We ran DD-RSH-CAM on Mg substituting for P (site 2 of 5) in BeP2 (C2/c) (1 in 32) (remark: doubtful: the run may have ended in a false, metastable or unconverged electronic or spin state) and found that its calculated gap between the highest occupied and lowest unoccupied levels is 0.000 eV, its net spin magnetic moment per cell is 0.500 Bohr magnetons and its largest on-site spin moment is 0.040 Bohr magnetons.

When Ge_Se (q = 0) (site 1 of 8) in ordered Sn0.5Ge0.5Se (Cm) (48-atom supercell) is calculated with DFT-HSE06, the calculated gap between the highest occupied and lowest unoccupied levels is 0.000 eV.

We ran r2SCANh on S_O (site 2 of 8) in HfO8Ti2V (Cm) (1/32 substitution) and found that its calculated gap between the highest occupied and lowest unoccupied levels is 2.086 eV, its net spin magnetic moment per cell is 4 Bohr magnetons and its largest on-site spin moment is 0.820 Bohr magnetons.

When Ru_Ge in half-Heusler GePtTi (1/8 substitution) is calculated with vdW-DF2, the calculated gap between the highest occupied and lowest unoccupied levels is 0.115 eV.

We ran r2SCAN50 on N substituting for O (site 6 of 6) in Sr4Hf3ZrO12 (P-1) (1 in 24) and found that its calculated gap between the highest occupied and lowest unoccupied levels is 5.979 eV, its net spin magnetic moment per cell is 1 Bohr magnetons and its largest on-site spin moment is 0.750 Bohr magnetons.

When LaVO3 (lanthanum vanadite) (Pnma) is calculated with r2SCAN+D3(BJ) (remark: not the ground state), the calculated gap between the highest occupied and lowest unoccupied levels is 0.122 eV.

We ran DFT-r2SCAN on a neutral C vacancy (site 2 of 3) in SnSi5C6 (P-4m2) (48-atom cell) and found that its calculated gap between the highest occupied and lowest unoccupied levels is 0.000 eV.

When Ra_Cs in As3CsZn4 (P4/mmm) (1/4 substitution) is calculated with DFT-r2SCAN, the calculated gap between the highest occupied and lowest unoccupied levels is 0.000 eV.

We ran DFT-r2SCAN on Pt_Sn in stannite-type CZTSe (1/4 substitution) and found that its calculated gap between the highest occupied and lowest unoccupied levels is 0.000 eV.

We ran DFT-HSE06 on Sc_Li (q = 0) in LiPdScSn (F-43m) (32-atom supercell) and found that its calculated gap between the highest occupied and lowest unoccupied levels is 0.000 eV, its net spin magnetic moment per cell is 2 Bohr magnetons and its largest on-site spin moment is 0.674 Bohr magnetons.

When Cl substituting for S (next to 3 Hf) in HfSn2S2Se4 (P3m1) (1 in 8) is calculated with HSE06+D3(BJ), the calculated gap between the highest occupied and lowest unoccupied levels is 0.000 eV.

We ran r2SCAN+rVV10 on V_Se (q = 0) in ordered FeTe1.5Se0.5 (Pm) (24-atom supercell) and found that its calculated gap between the highest occupied and lowest unoccupied levels is 0.169 eV.